First-principles data

We ran r²SCAN+SOC on a Ba₂SnBi₂(1 0 0) slab (P4/mbm) (slab thickness = 8.4 Å) (remark: doubtful: it includes the strain energy of another functional's geometry) and found that its γ_surf is 0.41 J m-2.
When a Rh₂Pd(1 0 0) slab (I4/mmm) (slab thickness = 8.1 Å) is calculated with r²SCAN+SOC, the γ_surf is 2.28 J m-2.
When a rock salt sodium hydride(0 0 1) slab (slab thickness = 7.2 Å) is calculated with LDA, the γ_surf is 0.29 J m-2.
We ran PBEsol on a Zr₅RuFe₄(1 0 1) slab (P4/mmm) (slab thickness = 9.3 Å) and found that its γ_surf is 2.69 J m-2.
We ran PBEsol on a double perovskite Ca₂CrSbO₆(0 1 0) slab (slab thickness = 11.0 Å) and found that its γ_surf is 1.06 J m-2.
We ran LDA on an YCu₂Zn(1 0 0) slab (Pnma) (slab thickness = 6.8 Å) (remark: doubtful: it includes the strain energy of another functional's geometry) and found that its γ_surf is 1.96 J m-2.
When a Ti₃In(1 1 0) slab (Fm3̄m) (slab thickness = 6.9 Å) is calculated with r²SCAN (remark: doubtful: the cell's symmetry or starting geometry may have kept it from a lower structure), the γ_surf is 1.63 J m-2.
When a Ba₂Mn₃As₂O₂(1 0 0) slab (I4/mmm) (slab thickness = 3.9 Å) is calculated with PBEsol (remark: not the ground state), the γ_surf is 1.04 J m-2.
When the (10-10) surface of LiYCu2P2 (P-3m1) (13.6 Å film) is calculated with HSE06 (remark: doubtful: it includes the strain energy of another functional's geometry), the γ_surf is 1.53 J m-2.
When the (10-11) surface of UBi2O6 (P-3m1) (9.5 Å film) is calculated with PBEsol, the γ_surf is 0.42 J m-2.
When an AgIn(1 0 0) slab (P2₁/m) (slab thickness = 13.0 Å) is calculated with LDA (remark: doubtful: it includes the strain energy of another functional's geometry), the γ_surf is 0.79 J m-2.
When a CdZn₃S₄(1 0 0) slab (Pmn2₁) (slab thickness = 9.6 Å) is calculated with PBEsol, the γ_surf is 0.45 J m-2.
When a WAl(1 0 0) slab (P4/nmm) (slab thickness = 13.0 Å) is calculated with r²SCAN+SOC, the γ_surf is 2.92 J m-2.
We ran optB88-vdW on a Ti₂NbAl₃(112̄0) slab (P3̄m1) (slab thickness = 9.0 Å) (remark: doubtful: it includes the strain energy of another functional's geometry) and found that its γ_surf is 1.71 J m-2.
When a RuTlF₆(112̄0) slab (R3̄m) (slab thickness = 11.6 Å) is calculated with PBEsol, the γ_surf is 0.06 J m-2.
We ran PBEsol on a Cs₂PoI₆(1 1 1) slab (Fm3̄m) (slab thickness = 13.5 Å) and found that its γ_surf is 0.05 J m-2.